| formula | functional | remark | segregation energy from the same defect in bulk RuAl (negative if bound) [eV] |
|---|---|---|---|
| diffusion of the substitutional Mg–V_Ru complex along the [1-10]-axis Σ3 (111) symmetric tilt grain boundary of RuAl (CsCl type) | r2SCAN | not checked against measurements | -1.23 |